Simulation summary

Formula  Symmetry  System  Theory  Result
ordered Hf₀.₅Zr₁.₅Au (110) surface  P4mm, no. 99  4.6 Å thick  SevenNet-l3i5 (machine-learned potential)  surface energy 1.17 J/m²
HfTi₂C₂ (112̄0) surface  R3̄m, no. 166  4.7 Å thick  SOGGA  calculated band gap 0.00 eV
ScAg₃P₂O₈  C2/m, no. 12  -  PBEsol  volume 12.5 Å³ per atom
CaLa₂O₂ (100) surface  I4/mmm, no. 139  8.2 Å thick  LDA  surface energy 0.66 J/m²